Zr₂CS MAX phase, C-site N (NC), 1 in 8 by LDA -> density of states within about 0.4 eV of the Fermi level 0.247 states/eV per atom
ordered Mg₀.₂Zn₀.₈O (R3m, no. 160), neutral O vacancy (VO) (site 1 of 5), 30-atom cell, from the pure elements by PBE -> formation energy 4.21 eV
ordered Si₀.₅Sn₀.₅ (P-6m2, no. 187) by r2SCAN -> calculated band gap 0.37 eV
K2TaNbO6 (Fm-3m), neutral K vacancy, 40-atom cell by PBE (remark: doubtful) -> net spin moment of the cell 0.165 μB, largest spin moment on one atom 0.008 μB